Computed values

According to PBEsol, the band of the antisymmetric C-H stretch of CH3 bonded to O (4 modes per cell) at the reacting site after the step O-H* + Si(nPr)(OMe)3 → O-Si(nPr)(OMe)2* + MeOH on amorphous SiO₂ surface with 4.1 OH groups per nm² (1.5 nm² cell) (remark: not checked against measurements; one small patch, and a learned potential made the glass; the product may have lower forms; rough, from few k-points) has an IR intensity per cell summed over both in-plane directions of 21 km/mol.
According to r2SCAN+rVV10, the band of the symmetric N-H stretch of weakly hydrogen-bonded NH2 bonded to Si (7 modes per cell) at the reacting site before the step N-H* + MoF6 → N-MoF5* + HF on β-Si₃N₄(0001) with surface densities of 6.0 nm⁻² for NH₂ and 6.0 nm⁻² for NH (1.5 nm² cell) (remark: not checked against measurements) has a surface-normal component of the infrared intensity per cell of 0.0 km/mol.
According to r2SCAN+rVV10, the band of the bend of SiH bonded to Ge and two Si (2 modes per cell) at the reacting site after the step Cl* + H* → HCl(g) (with one atom from each of two neighbouring top atoms that aren't dimerised (SiH-Cl and GeH-H); each site atom also has an outer H) on H/Si(001)-(2×1) (fully covered apart from the reacting sites) (2.4 nm² cell) (remark: not checked against measurements; this method's intensities are noisy on Si and Ge, and weak ones by twofold or more; the product may have lower forms) has a surface-normal component of the infrared intensity per cell of 0.1 km/mol.